PbS in Fm-3m; r2SCAN (remark: a coarse k-mesh leaves it low); dielectric constant ε(∞) 13.7 [observed: electronic permittivity = 18.4 (rock-salt)]
CdGeAs2 in I-42d; HSE06 (remark: a coarse k-mesh leaves it low); dielectric constant ε(∞) 10.1 [observed: electronic permittivity = 12.867 (chalcopyrite, along c)]
cubic BeS in F-43m, #216; r2SCAN (remark: a coarse k-mesh leaves it low); dielectric constant ε(∞) 4.9
tetragonal AgGaSe$_{2}$ in I-42d, #122; r2SCAN (remark: a coarse k-mesh leaves it low); dielectric constant ε(∞) 7.4 [observed: electronic permittivity = 6.8 (chalcopyrite)]